| formula | case | theory | remark | result |
|---|---|---|---|---|
| Sc-doped polar orthorhombic Hf₀.₅Zr₀.₅O₂ (Pca2₁) with Sc on 6.25% of cation sites and charge-compensating vacancies on 1.56% of O sites | (001) film, 0% biaxial strain, Hf₁₅Zr₁₅Sc₂O₆₃ SQS cell, homogeneous polarization switching with polar and spacer layers interchanged | HSE06 on r2SCAN+rVV10 geometries | - | calculated energy gap (at the transition state) 5.44 eV |
| Ba-doped polar orthorhombic HfO₂ (Pca2₁) with Ba on 6.25% of cation sites and charge-compensating vacancies on 3.12% of O sites | (001) layer biaxially strained by +2%, one Hf₃₀Ba₂O₆₂ quasirandom cell, no configurational averaging | HSE06 on r2SCAN+rVV10 geometries | not checked against measurements | calculated energy gap (counting any defect levels) 5.34 eV |
| GaN in the flat-layer P6_3/mmc-type hexagonal structure (planarity imposed), with Zn on 25% and Zr on 25% of cation sites | fully relaxed, single Ga₂₄Zn₁₂Zr₁₂N₄₈ SQS | r2SCAN+rVV10 | the same calculation in HSE06 missed its lab check | calculated energy gap (counting any defect levels) 1.39 eV |
| parallel bilayer of SnS2 on H-MoTe2 in AbA BcA stacking | site order bottom to top, uppercase = anion, coherently strained layers | HSE06 on r2SCAN+rVV10 geometries | not checked against measurements | calculated energy gap 0.59 eV |
| wurtzite AlN with Ca on 8.33% of the cation sites and Ti on 8.33% of the cation sites | (0001) film at -3% biaxial strain, one quasi-random Al40Ca4Ti4N48 cell | HSE06 on r2SCAN+rVV10 geometries | this method missed its lab check | calculated energy gap (counting any defect levels) 2.91 eV |
| wurtzite AlN with Sc on 41.7% of the cation sites, with the dopants confined to every second basal plane | stress-free, Al28Sc20N48 cell | LDA | the same calculation in HSE06 missed its lab check | calculated energy gap (counting any defect levels) 3.27 eV |
| antipolar o-HfO₂ (Pbca) | epitaxial constraint: polar phase (101), biaxial strain -2%, orientation chosen by lowest energy for this phase | LDA | not checked against measurements | calculated energy gap 4.27 eV |
| SmAlO₃ with the ilmenite structure | R3̄ phase, no external stress | HSE06 on r2SCAN+rVV10 geometries | not checked against measurements; the ilmenite-type cell's phonons weren't tested; 4f levels left out | calculated energy gap 5.96 eV |